Calculated properties

| compound | symmetry | system | method | remark | result |
|---|---|---|---|---|---|
| CdZrN2 | No. 166 | (10-10) slab, thickness t = 5.7 Å | PBEsol | - | nearest-neighbor distance averaged over all atoms 2.024 Å; extent of the slab's atomic coordinates along the surface normal 8.004 Å; minimum distance between any two atoms 1.921 Å |
| hcp Al | - | (0001) slab, thickness t = 11.7 Å | PBEsol | - | nearest-neighbor distance averaged over all atoms 2.844 Å; extent of the slab's atomic coordinates along the surface normal 9.482 Å; minimum distance between any two atoms 2.844 Å |
| Ca2PdCd | - | slab cut parallel to the (010) plane, ~8 Å thick, indexed on the ordered crystal's axes, outermost Ca replaced by Sr | PBE | - | nearest-neighbor distance averaged over all atoms 2.884 Å; thickness between the outermost atoms 6.837 Å; nearest-neighbour separation between a substitutional atom and the host film 2.947 Å |
| LiFeAs | No. 129 | (1 0 0) slab, thickness t = 9.3 Å | PBEsol | doubtful | nearest-neighbor distance averaged over all atoms 2.412 Å; extent of the slab's atomic coordinates along the surface normal 7.657 Å; minimum distance between any two atoms 2.255 Å |
| SnSiC2 | No. 160 | (11-20) slab, thickness t = 6.7 Å | PBE | - | nearest-neighbor distance averaged over all atoms 1.913 Å; extent of the slab's atomic coordinates along the surface normal 5.469 Å; minimum distance between any two atoms 1.818 Å |
| Ni | - | (111) film, about 12 Å thick, with Pd for the outermost Ni | PBE | - | nearest-neighbor distance averaged over all atoms 2.477 Å; thickness between the outermost atoms 10.56 Å; nearest-neighbour separation between a substitutional atom and the host film 2.671 Å |
| As2Sb2SeTeS4 | - | 2D sheet | PBEsol | - | nearest-neighbor distance averaged over all atoms 2.509 Å; thickness between the outermost atoms 7.094 Å; cell length a 3.797 Å; b-axis length 6.657 Å; Te–neighbour distance averaged over the 3 closest atoms 2.974 Å; S–neighbour distance averaged over the 3 closest atoms 2.625 Å |
| CdHgZn3S5 | No. 160 | (11-20) slab, thickness t = 5.9 Å | PBEsol | - | nearest-neighbor distance averaged over all atoms 2.336 Å; extent of the slab's atomic coordinates along the surface normal 4.605 Å; minimum distance between any two atoms 2.246 Å |
| Mg2CdO3 | No. 71 | (0 1 0) slab, thickness t = 4.5 Å | PBE | - | nearest-neighbor distance averaged over all atoms 2.169 Å; extent of the slab's atomic coordinates along the surface normal 2.571 Å; minimum distance between any two atoms 2.120 Å |
| Ti2CrN3 | Immm | (001) surface, 8.8 Å film | PBEsol | - | nearest-neighbor distance averaged over all atoms 2.015 Å; extent of the slab's atomic coordinates along the surface normal 7.310 Å; minimum distance between any two atoms 1.967 Å |
| TaSn2S3Se3 | No. 8 | 2D sheet, 2L | PBE+D3(BJ) | - | nearest-neighbor distance averaged over all atoms 2.567 Å; thickness between the outermost atoms 9.185 Å; average spacing between adjacent layers 5.897 Å |
| α-MoSi2 | I4/mmm | (001) surface, 7.8 Å film | PBEsol | - | nearest-neighbor distance averaged over all atoms 2.524 Å; extent of the slab's atomic coordinates along the surface normal 6.274 Å; minimum distance between any two atoms 2.508 Å |
| Ca3BN3 | P4/mmm | (110) surface, 7.6 Å film | PBE | - | nearest-neighbor distance averaged over all atoms 1.890 Å; extent of the slab's atomic coordinates along the surface normal 5.062 Å; minimum distance between any two atoms 1.355 Å |
| Sr2HfSnO6 | No. 87 | (1 0 0) slab, thickness t = 5.7 Å | PBEsol | - | nearest-neighbor distance averaged over all atoms 2.078 Å; extent of the slab's atomic coordinates along the surface normal 4.879 Å; minimum distance between any two atoms 1.905 Å |
| BN | No. 187 | 2D sheet, 3L | r2SCAN+rVV10 | - | nearest-neighbor distance averaged over all atoms 1.444 Å; thickness between the outermost atoms 6.548 Å; average spacing between adjacent layers 3.273 Å |
| beta-Ge3N4 | No. 176 | (0001) slab, thickness t = 6.2 Å | PBEsol | - | nearest-neighbor distance averaged over all atoms 1.782 Å; extent of the slab's atomic coordinates along the surface normal 5.253 Å; minimum distance between any two atoms 1.731 Å |
| trirutile MgBi2O6 | - | (1 0 0) slab, thickness t = 9.7 Å | r2SCAN | - | nearest-neighbor distance averaged over all atoms 2.052 Å; extent of the slab's atomic coordinates along the surface normal 9.402 Å; minimum distance between any two atoms 1.977 Å |
| CoFe | No. 67 | (1 1 0) slab, thickness t = 9.1 Å | PBEsol | - | nearest-neighbor distance averaged over all atoms 2.350 Å; extent of the slab's atomic coordinates along the surface normal 7.802 Å; minimum distance between any two atoms 2.321 Å |
| L11 NiCu | R-3m | (11-20) surface, 6.2 Å film | PBEsol | - | nearest-neighbor distance averaged over all atoms 2.390 Å; extent of the slab's atomic coordinates along the surface normal 4.903 Å; minimum distance between any two atoms 2.330 Å |
| In3AlAs4 | No. 8 | (0 1 0) slab, thickness t = 10.5 Å | LDA | - | nearest-neighbor distance averaged over all atoms 2.513 Å; extent of the slab's atomic coordinates along the surface normal 9.028 Å; minimum distance between any two atoms 2.416 Å |
| gamma TiAl | - | (1 1 0) slab, thickness t = 8.0 Å | PBE | - | nearest-neighbor distance averaged over all atoms 2.783 Å; extent of the slab's atomic coordinates along the surface normal 5.951 Å; minimum distance between any two atoms 2.779 Å |
| PtNi4Al5 | No. 123 | (1 1 0) slab, thickness t = 8.2 Å | PBEsol | - | nearest-neighbor distance averaged over all atoms 2.444 Å; extent of the slab's atomic coordinates along the surface normal 6.441 Å; minimum distance between any two atoms 2.364 Å |
| Ga2AlAs3 | Imm2 | (100) surface, 8.0 Å film | r2SCAN | - | nearest-neighbor distance averaged over all atoms 2.432 Å; extent of the slab's atomic coordinates along the surface normal 6.511 Å; minimum distance between any two atoms 2.418 Å |
| NiCu2 | No. 139 | (0 0 1) slab, thickness t = 21.1 Å | PBEsol | - | nearest-neighbor distance averaged over all atoms 2.473 Å; extent of the slab's atomic coordinates along the surface normal 19.32 Å; minimum distance between any two atoms 2.451 Å |
| In | No. 139 | (1 1 0) slab, thickness t = 9.7 Å | PBE | - | nearest-neighbor distance averaged over all atoms 3.346 Å; extent of the slab's atomic coordinates along the surface normal 7.300 Å |
| AgLiCl2 | No. 166 | (10-10) slab, thickness t = 6.5 Å | PBEsol | - | nearest-neighbor distance averaged over all atoms 2.371 Å; extent of the slab's atomic coordinates along the surface normal 6.215 Å; minimum distance between any two atoms 2.237 Å |
| Pt3SSe5 | No. 146 | 2D sheet, 1-layer slab | PBE+D3(BJ) | - | nearest-neighbor distance averaged over all atoms 2.466 Å; thickness between the outermost atoms 2.676 Å; cell length a 6.366 Å |
| scheelite-type CaZnF4 | - | (0 0 1) slab, thickness t = 8.2 Å | r2SCAN | - | nearest-neighbor distance averaged over all atoms 1.978 Å; extent of the slab's atomic coordinates along the surface normal 7.375 Å; minimum distance between any two atoms 1.898 Å |
| Y2GeI2 | No. 166 | 2D sheet, 3L | PBE+D3(BJ) | - | nearest-neighbor distance averaged over all atoms 2.979 Å; thickness between the outermost atoms 28.06 Å; average spacing between adjacent layers 10.47 Å |
| NbN | - | slab cut parallel to the (11-20) plane, t ≈ 9 Å, outermost Nb atoms replaced with Ga | LDA | - | nearest-neighbor distance averaged over all atoms 2.091 Å; thickness between the outermost atoms 7.864 Å; nearest-neighbour separation between a substitutional atom and the host film 2.045 Å |
| TiWC2 | No. 166 | (11-20) slab, thickness t = 6.0 Å | LDA | - | nearest-neighbor distance averaged over all atoms 2.040 Å; extent of the slab's atomic coordinates along the surface normal 4.585 Å; minimum distance between any two atoms 1.988 Å |
| SnGe4Te5 | Cm | (010) surface, 6.3 Å film | PBEsol | doubtful: the cell's symmetry or starting geometry may have kept it from a lower structure | nearest-neighbor distance averaged over all atoms 2.703 Å; extent of the slab's atomic coordinates along the surface normal 4.289 Å; minimum distance between any two atoms 2.563 Å |